{"compound": "amorphous HfO2 with 6.7 F per nm²", "system": "reaction Hf(MeCp)2Me(OMe) → Hf(MeCp)2(OMe)* + Me* (Hf(MeCp)2Me(OMe) = methoxo(methyl)bis(methylcyclopentadienyl)hafnium), 1.19 nm² cell, gas at 10 Pa", "method": "transition-state theory on optB88-vdW//r2SCAN+rVV10", "remark": "r2SCAN+rVV10 missed its lab check on sticking probabilities; a lower path may exist; crowded by its periodic images; one patch of a glass that a learned potential made; the product can fall back, so it assumes a further step that takes 1 s; the slab has a lower form", "log10 of the net turnover frequency in s⁻¹ at 150 °C, neglecting competing reactions": -4.9, "log10 of the net turnover frequency in s⁻¹ at 250 °C, neglecting competing reactions": -3.9, "log10 of the net turnover frequency in s⁻¹ at 350 °C, neglecting competing reactions": -4.4, "log10 of the net turnover frequency in s⁻¹ at 450 °C, neglecting competing reactions": -6.0}